| Formula | Symmetry | System | Theory | Remark | Result |
|---|---|---|---|---|---|
| Y5Ge6 | No. 65 | Sb(Ge) center (9-fold site), 1 in 18 | DFT-LDA | - | density of states within about 0.4 eV of the Fermi level 0.460 states/eV per atom |
| Al3Pt2 | No. 164 | - | r2SCAN+rVV10 | - | density of states within about 0.4 eV of the Fermi level 0.184 states/eV per atom |
| SnGe7Te4 | Cm | - | rVV10 | - | density of states within about 0.4 eV of the Fermi level 0.222 states/eV per atom; shear modulus (Hill average) 17.40 GPa; Young's modulus (Hill average) 44.93 GPa; highest zone-centre vibration of the computed cell 239.7 cm⁻¹; energy of mixing from Sn2Te and Ge2Te in the Cmcm structure 17.04 meV/atom; Poisson's ratio (Hill average) 0.291 |
| MoFeO4 | No. 216 | vanadium-on-molybdenum substitution, 1 in 4 | r2SCAN meta-GGA | doubtful: the run may have ended in a false, metastable or unconverged electronic or spin state | density of states within about 0.4 eV of the Fermi level 0.340 states/eV per atom; spin polarisation near the Fermi level -100 % |